orthorhombic Na$_{2}$PdSe$_{2}$ [Cmc2$_{1}$], (100) surface plane, 7.4-Å-thick slab by HISS -> calculated energy gap 1.15 eV
monoclinic FeTa$_{2}$O$_{6}$ [C2/m] by SOGGA -> calculated energy gap 0.00 eV
monoclinic HfZr$_{2}$NbZn$_{8}$ [Cm], neutral zirconium vacancy (VZr) (next to 1 Nb, 12 Zn and 3 Zr), 36-atom host supercell, chemical potentials taken from the elemental phases by PET-OMat-S (machine-learned potential) -> E$_{f}$ 2.40 eV
monoclinic Ag$_{4}$Hg$_{2}$Sn$_{2}$SOTe$_{6}$ [Cm] by SCAN+rVV10 (remark: doubtful: it includes the strain energy of another functional's geometry) -> formation energy -0.16 eV atom⁻¹